Computed values

According to RPBE on rescaled rev-vdW-DF2 geometries, subsurface interstitial O under the ferromagnetic Co(0001) surface (2.1 O atoms/nm², most stable site up to 2.15 Å deep) (remark: the same calculation in rev-vdW-DF2 missed its lab check on pure metals) has an absorption energy (O taken from gaseous H2O minus H2, negative if exothermic) of 2.62 eV and an energy relative to O on the surface of 2.62 eV.
According to r2SCAN+rVV10 on rescaled rev-vdW-DF2 geometries, subsurface interstitial C in stepped Ir(211) (1.4 carbon atoms per nm², in the most stable of the sites lying up to 2.15 Å under the surface) (remark: the same calculation in rev-vdW-DF2 missed its lab check on pure metals) has an absorption energy (C taken from gaseous CH4 minus 2 H2, negative if exothermic) of 2.57 eV and an energy relative to C on the surface of 1.24 eV.
According to rev-vdW-DF2, Rh(111) with subsurface interstitial B (1.8 boron atoms per nm², in the most stable of the sites lying up to 2.15 Å under the surface) (remark: this method missed its lab check on pure metals) has an absorption energy (B taken from gaseous BH3 minus 3/2 H2, negative if exothermic) of -1.55 eV and an energy relative to B on the surface of -0.25 eV.
According to RPBE on rescaled rev-vdW-DF2 geometries, subsurface fluorine occupying an interstitial position in Si-terminated CoSi2(111) (F coverage of 2.0 atoms/nm², most favorable site 2.58 to 5.16 Å beneath the surface) (remark: the same calculation in rev-vdW-DF2 missed its lab check on pure metals; the thin clean slab is slightly more stable with its upper planes slid) has an absorption energy (F taken from gaseous HF minus ½ H2, negative if exothermic) of 2.95 eV and an energy relative to F on the surface of 3.95 eV.
According to rev-vdW-DF2, subsurface hydrogen occupying an interstitial position in Si-terminated PtSi(011) (axes b < a < c, 1.3 H atoms/nm², most stable site up to 2.37 Å deep) (remark: this method missed its lab check on pure metals; a host atom moved far off its site) has an absorption energy (H taken from gaseous ½ H2, negative if exothermic) of 0.92 eV.
At the BEEF-vdW on rescaled rev-vdW-DF2 geometries level, atomic chlorine occupying a subsurface interstice of aluminum/iridium-terminated IrAl(110) (Cl coverage of 2.0 atoms/nm², most favorable site 2.15 to 4.3 Å beneath the surface) (remark: the same calculation in rev-vdW-DF2 missed its lab check on pure metals; a whole plane shifted sideways, so it may depend on the slab's size) shows an absorption energy (Cl taken from gaseous HCl minus ½ H2, negative if exothermic) of 7.95 eV and an energy relative to Cl on the surface of 8.76 eV.
At the RPBE on rescaled rev-vdW-DF2 geometries level, subsurface hydrogen occupying an interstitial position in Si-terminated NiSi2(111) (H coverage of 2.0 atoms/nm², most favorable site 2.58 to 5.16 Å beneath the surface) (remark: the same calculation in rev-vdW-DF2 missed its lab check on pure metals) shows an absorption energy (H taken from gaseous ½ H2, negative if exothermic) of 1.66 eV and an energy relative to H on the surface of 1.88 eV.
At the rev-vdW-DF2 level, interstitial S in the subsurface of Si-terminated C54-TiSi2(111) (axes a < b < c, 1.5 S atoms/nm², most stable site 2.15 to 4.3 Å deep) (remark: this method missed its lab check on pure metals; the clean surface is partly reconstructed; metastable, as a structure with a displaced host atom lies over 1 eV lower) shows an absorption energy (S taken from gaseous H2S minus H2, negative if exothermic) of 3.76 eV and an energy relative to S on the surface of 5.17 eV.
At the RPBE on rescaled rev-vdW-DF2 geometries level, subsurface interstitial N in stepped Mo(321) (1.8 nitrogen atoms per nm², in the most stable of the sites lying up to 2.15 Å under the surface) (remark: the same calculation in rev-vdW-DF2 missed its lab check on pure metals) shows an absorption energy (N taken from gaseous NH3 minus 3/2 H2, negative if exothermic) of 1.31 eV and an energy relative to N on the surface of 1.64 eV.
According to BEEF-vdW on rescaled rev-vdW-DF2 geometries, subsurface interstitial H under the ferromagnetic Ni(111) surface (2.1 hydrogen atoms per nm², in the most stable of the sites lying up to 2.15 Å under the surface) (remark: the same calculation in rev-vdW-DF2 missed its lab check on pure metals) has an absorption energy (H taken from gaseous ½ H2, negative if exothermic) of 0.33 eV and an energy relative to H on the surface of 0.66 eV.
According to BEEF-vdW on rescaled rev-vdW-DF2 geometries, subsurface interstitial N under the Si-terminated IrSi(011) surface (axes b < a < c, 1.3 N atoms/nm², most stable site 2.15 to 4.3 Å deep) (remark: the same calculation in rev-vdW-DF2 missed its lab check on pure metals; a whole plane shifted sideways, so it may depend on the slab's size) has an absorption energy (N taken from gaseous NH3 minus 3/2 H2, negative if exothermic) of 2.76 eV and an energy relative to N on the surface of 1.12 eV.
According to r2SCAN+rVV10 on rescaled rev-vdW-DF2 geometries, atomic carbon occupying a subsurface interstice of cobalt/silicon-terminated CoSi(100) (C coverage of 1.3 atoms/nm², most favorable site 2.15 to 4.3 Å beneath the surface) (remark: the same calculation in rev-vdW-DF2 missed its lab check on pure metals; the slab may have a lower magnetic state; the clean slab may be magnetic) has an absorption energy (C taken from gaseous CH4 minus 2 H2, negative if exothermic) of 5.22 eV.